[r²SCAN+U] trigonal MnPdIrO6 (space group P-31c): plasma frequency = 0.88 eV, rms Fermi velocity = 1.60 ×10⁵ m/s, resistivity times mean free path = 117 ×10⁻¹⁶ Ω m², lowest plasma frequency = 0.64 eV, highest plasma frequency = 0.99 eV, resistivity times mean free path along best axis = 102 ×10⁻¹⁶ Ω m²
[r2SCAN] tetragonal TiFeIr6 (space group P4/mmm): plasma frequency = 4.36 eV, rms Fermi velocity = 3.74 ×10⁵ m/s, resistivity times mean free path = 11.1 ×10⁻¹⁶ Ω m², lowest plasma frequency = 4.05 eV, highest plasma frequency = 4.91 eV, resistivity times mean free path along best axis = 8.85 ×10⁻¹⁶ Ω m²
[r2SCAN] rhombohedral Ca3MgNi8 (space group R3m): plasma frequency = 2.84 eV, rms Fermi velocity = 2.47 ×10⁵ m/s, resistivity times mean free path = 16.8 ×10⁻¹⁶ Ω m², lowest plasma frequency = 2.57 eV, highest plasma frequency = 2.97 eV, resistivity times mean free path along best axis = 15.7 ×10⁻¹⁶ Ω m²
[r2SCAN] tetragonal Ba2Au3Ga4Sn (space group P-4m2): plasma frequency = 4.22 eV, rms Fermi velocity = 5.93 ×10⁵ m/s, resistivity times mean free path = 17.1 ×10⁻¹⁶ Ω m², lowest plasma frequency = 2.82 eV, highest plasma frequency = 4.77 eV, resistivity times mean free path along best axis = 13.6 ×10⁻¹⁶ Ω m²
[r2SCAN] tetragonal RhIr5 (space group P4/mmm): plasma frequency = 9.46 eV, rms Fermi velocity = 7.31 ×10⁵ m/s, resistivity times mean free path = 4.22 ×10⁻¹⁶ Ω m², lowest plasma frequency = 8.83 eV, highest plasma frequency = 9.76 eV, resistivity times mean free path along best axis = 3.96 ×10⁻¹⁶ Ω m²
[r2SCAN] Pd5GaSi (space group P4/mmm): plasma frequency = 5.25 eV, rms Fermi velocity = 7.42 ×10⁵ m/s, resistivity times mean free path = 14.0 ×10⁻¹⁶ Ω m², lowest plasma frequency = 5.07 eV, highest plasma frequency = 5.60 eV, resistivity times mean free path along best axis = 11.7 ×10⁻¹⁶ Ω m²
[r2SCAN] orthorhombic Sc7As2Te2 (space group Imm2): plasma frequency = 1.42 eV, rms Fermi velocity = 2.11 ×10⁵ m/s, resistivity times mean free path = 58.7 ×10⁻¹⁶ Ω m², lowest plasma frequency = 1.14 eV, highest plasma frequency = 1.67 eV, resistivity times mean free path along best axis = 37.1 ×10⁻¹⁶ Ω m²
[r²SCAN+rVV10] monoclinic BaGeP (space group P2_1/m): plasma frequency = 2.87 eV, rms Fermi velocity = 4.78 ×10⁵ m/s, resistivity times mean free path = 32.3 ×10⁻¹⁶ Ω m², lowest plasma frequency = 1.84 eV, highest plasma frequency = 4.05 eV, resistivity times mean free path along best axis = 18.2 ×10⁻¹⁶ Ω m²
[r2SCAN] orthorhombic Sc3ZnN (space group Cmmm): plasma frequency = 1.07 eV, rms Fermi velocity = 1.43 ×10⁵ m/s, resistivity times mean free path = 70.8 ×10⁻¹⁶ Ω m², lowest plasma frequency = 0.89 eV, highest plasma frequency = 1.16 eV, resistivity times mean free path along best axis = 56.9 ×10⁻¹⁶ Ω m²
[r2SCAN] tetragonal Cu2PdSnSe4 (space group I-42m): plasma frequency = 3.22 eV, rms Fermi velocity = 3.63 ×10⁵ m/s, resistivity times mean free path = 18.6 ×10⁻¹⁶ Ω m², lowest plasma frequency = 3.12 eV, highest plasma frequency = 3.43 eV, resistivity times mean free path along best axis = 17.1 ×10⁻¹⁶ Ω m²
[r2SCAN] tetragonal Y5GeP4 (space group I4/m): plasma frequency = 2.87 eV, rms Fermi velocity = 4.41 ×10⁵ m/s, resistivity times mean free path = 29.0 ×10⁻¹⁶ Ω m², lowest plasma frequency = 2.54 eV, highest plasma frequency = 3.42 eV, resistivity times mean free path along best axis = 19.8 ×10⁻¹⁶ Ω m²
[r2SCAN] Hf3Zr (space group P63/mmc): plasma frequency = 4.04 eV, rms Fermi velocity = 4.79 ×10⁵ m/s, resistivity times mean free path = 15.0 ×10⁻¹⁶ Ω m², lowest plasma frequency = 3.91 eV, highest plasma frequency = 4.30 eV, resistivity times mean free path along best axis = 12.5 ×10⁻¹⁶ Ω m²
[r2SCAN] Y2CoNi3Si4 (space group P-4m2): plasma frequency = 3.33 eV, rms Fermi velocity = 3.79 ×10⁵ m/s, resistivity times mean free path = 18.3 ×10⁻¹⁶ Ω m², lowest plasma frequency = 2.73 eV, highest plasma frequency = 3.60 eV, resistivity times mean free path along best axis = 15.9 ×10⁻¹⁶ Ω m²
[r2SCAN] orthorhombic Pt3Cu3Zn2 (space group Pmmm): plasma frequency = 6.07 eV, rms Fermi velocity = 8.44 ×10⁵ m/s, resistivity times mean free path = 11.7 ×10⁻¹⁶ Ω m², lowest plasma frequency = 5.50 eV, highest plasma frequency = 6.34 eV, resistivity times mean free path along best axis = 10.8 ×10⁻¹⁶ Ω m²
[r2SCAN] hexagonal La2YMg6 (space group P6/mmm): plasma frequency = 3.42 eV, rms Fermi velocity = 3.97 ×10⁵ m/s, resistivity times mean free path = 17.7 ×10⁻¹⁶ Ω m², lowest plasma frequency = 2.76 eV, highest plasma frequency = 4.45 eV, resistivity times mean free path along best axis = 10.7 ×10⁻¹⁶ Ω m²
[r2SCAN] monoclinic ScNb (space group P2_1/m): plasma frequency = 3.05 eV, rms Fermi velocity = 3.60 ×10⁵ m/s, resistivity times mean free path = 20.7 ×10⁻¹⁶ Ω m², lowest plasma frequency = 2.52 eV, highest plasma frequency = 3.50 eV, resistivity times mean free path along best axis = 17.6 ×10⁻¹⁶ Ω m²
[r2SCAN] tetragonal ordered BaIn3.5Ga0.5 (space group P-4m2): plasma frequency = 3.76 eV, rms Fermi velocity = 7.50 ×10⁵ m/s, resistivity times mean free path = 28.5 ×10⁻¹⁶ Ω m², lowest plasma frequency = 2.67 eV, highest plasma frequency = 4.20 eV, resistivity times mean free path along best axis = 23.5 ×10⁻¹⁶ Ω m²
[r2SCAN] monoclinic Ni2VSe4 (space group C2/m): plasma frequency = 1.95 eV, rms Fermi velocity = 2.80 ×10⁵ m/s, resistivity times mean free path = 39.6 ×10⁻¹⁶ Ω m², lowest plasma frequency = 1.24 eV, highest plasma frequency = 2.70 eV, resistivity times mean free path along best axis = 21.6 ×10⁻¹⁶ Ω m²
[r2SCAN] hexagonal Y2CuAl3 (space group P6_3/mmc): plasma frequency = 3.79 eV, rms Fermi velocity = 4.62 ×10⁵ m/s, resistivity times mean free path = 16.9 ×10⁻¹⁶ Ω m², lowest plasma frequency = 3.77 eV, highest plasma frequency = 3.83 eV, resistivity times mean free path along best axis = 15.4 ×10⁻¹⁶ Ω m²
[r2SCAN] monoclinic Ba6PtAu2 (space group P2_1/c): plasma frequency = 1.53 eV, rms Fermi velocity = 2.30 ×10⁵ m/s, resistivity times mean free path = 52.1 ×10⁻¹⁶ Ω m², lowest plasma frequency = 1.37 eV, highest plasma frequency = 1.64 eV, resistivity times mean free path along best axis = 46.6 ×10⁻¹⁶ Ω m²
[r2SCAN] monoclinic LaMg3In2 (space group C2/m): plasma frequency = 2.41 eV, rms Fermi velocity = 3.80 ×10⁵ m/s, resistivity times mean free path = 36.9 ×10⁻¹⁶ Ω m², lowest plasma frequency = 1.75 eV, highest plasma frequency = 2.82 eV, resistivity times mean free path along best axis = 28.7 ×10⁻¹⁶ Ω m²
[r2SCAN] tetragonal NbRh6Sn (space group P4/mmm): plasma frequency = 4.53 eV, rms Fermi velocity = 4.75 ×10⁵ m/s, resistivity times mean free path = 12.1 ×10⁻¹⁶ Ω m², lowest plasma frequency = 3.76 eV, highest plasma frequency = 4.87 eV, resistivity times mean free path along best axis = 10.4 ×10⁻¹⁶ Ω m²
[r2SCAN] YScMg6 (space group P4/mmm): plasma frequency = 4.26 eV, rms Fermi velocity = 5.74 ×10⁵ m/s, resistivity times mean free path = 16.1 ×10⁻¹⁶ Ω m², lowest plasma frequency = 4.21 eV, highest plasma frequency = 4.38 eV, resistivity times mean free path along best axis = 15.7 ×10⁻¹⁶ Ω m²
[r2SCAN] cubic W6Ni6C (space group Fd-3m): plasma frequency = 2.08 eV, rms Fermi velocity = 1.58 ×10⁵ m/s, resistivity times mean free path = 19.7 ×10⁻¹⁶ Ω m²